Simulation summary

1. Sc2VInN [P4/mmm]: r2SCAN V–N nearest-neighbor distance 2.08 Å, Sc–N nearest-neighbor distance 2.22 Å, Sc–In nearest-neighbor distance 3.04 Å
2. Nb5ZrC4 [C2/m, monoclinic]: r2SCAN Nb–C nearest-neighbor distance 2.19 Å, Zr–C nearest-neighbor distance 2.28 Å
3. CsGeIBr2 [P4/mmm]: r2SCAN+rVV10 Ge–Br nearest-neighbor distance 2.76 Å, Ge–I nearest-neighbor distance 2.92 Å, Cs–I nearest-neighbor distance 3.90 Å
4. Sc5Fe [C2/m]: r2SCAN Sc–Fe nearest-neighbor distance 2.64 Å, NN Sc–Sc separation 3.06 Å
5. Al2Ga2Ba [I4/mmm, tetragonal]: r2SCAN NN Ga–Ga separation 2.65 Å, Ga–Al nearest-neighbor distance 2.68 Å, Ba–Ga nearest-neighbor distance 3.45 Å
6. Ce3Na5S8 [R-3m, rhombohedral]: r2SCAN Ce–S nearest-neighbor distance 2.75 Å, Na–S nearest-neighbor distance 2.87 Å
7. Pd5Zn2Si [Pbam]: r2SCAN Pd–Si nearest-neighbor distance 2.41 Å, Pd–Zn nearest-neighbor distance 2.58 Å
8. Ir6Cr5W [P2/m, monoclinic]: r2SCAN NN Cr–Cr separation 2.60 Å, Cr–Ir nearest-neighbor distance 2.65 Å, W–Ir nearest-neighbor distance 2.66 Å
9. RaH2 [P6_3/mmc, hexagonal]: r2SCAN Ra–H nearest-neighbor distance 2.66 Å
10. Ta6Ru5Pd [Immm]: r2SCAN Ta–Ru nearest-neighbor distance 2.70 Å, Ta–Pd nearest-neighbor distance 2.79 Å
11. HoSmBr3 [C2/m, monoclinic]: r2SCAN+rVV10 Ho–Br nearest-neighbor distance 2.87 Å, Sm–Br nearest-neighbor distance 2.88 Å
12. AlYSe3 [Ama2, orthorhombic]: r2SCAN+rVV10 Al–Se nearest-neighbor distance 2.34 Å, Y–Se nearest-neighbor distance 2.78 Å